crystal, space group, system, method, result
La7RuPt4, Cm, "Au substituting for Pt (site 4 of 4), 1 in 12", DFT-r2SCAN, lattice constant a 13.95 Å; lattice constant b 4.132 Å; lattice constant c 12.66 Å; mean distance from the doped site to its 6 nearest neighbours 3.060 Å; change in volume per atom 0.625 %
intermetallic Y3CuZn2(110), P4/mmm, 9.8 Å thick, DFT-HSE06, density of states within about 0.2 eV of the Fermi level 0.609 states/eV per atom